Computed values

## cubic Ba4Zr3PbO12 (Im-3m), under uniaxial strain of +0.8% in the [111] direction
DFT-HSE06 results
calculated bandgap: 3.94 eV

## CaMg2P2O8 (P-3)
DFT-PBEsol results
remark: doubtful
orientationally averaged effective hole mass (harmonic average): 3.926 m_0

## cubic PdCu4Bi (F-43m), constrained to the PdCu4Sb lattice
DFT-HSE06 results
density of states N(E) averaged over approximately EF ± 0.2 eV: 0.322 states/eV per atom

## monoclinic ZrW2S5Se (Cm), under 1.5 GPa
rVV10 results
remark: without LO-TO splitting
highest phonon wavenumber at q = 0 (without LO–TO splitting): 409 cm⁻¹